DFT results

trigonal BaCoO$_{2}$ (10$\bar{1}$0) surface [P3$_{1}$21], slab thickness = 16.4 Å / HSE06 / valence band maximum below the vacuum level: 4.0 eV
ScAgSe2 [P212121], (100) surface, 4.0 Å film / PBEsol / valence band maximum below the vacuum level: 5.8 eV
rhombohedral CdHg$_{4}$Se$_{2}$Te$_{3}$ (11$\bar{2}$0) surface [R3m], slab thickness = 4.5 Å / LDA / valence band maximum below the vacuum level: 5.3 eV
Ag$_{2}$RuBr$_{6}$, neutral Ag vacancy (VAg) in a sheet, periodic cell with 36 atoms / r2SCAN / valence band maximum below the vacuum level: 6.4 eV